Calculated properties

r²SCAN gives Ga dissolved in PtAl2 (#225) (rich limits set by the pure elements or spontaneous vacancies, ignoring other compounds) (remark: this method missed its lab check) a Pt-rich equilibrium activation enthalpy of diffusion via V_Al, with its most stable site as the zero of energy of 1.99 eV and a Q (V_Al mechanism, equilibrium, Al-rich, from the most stable site) of 4.52 eV.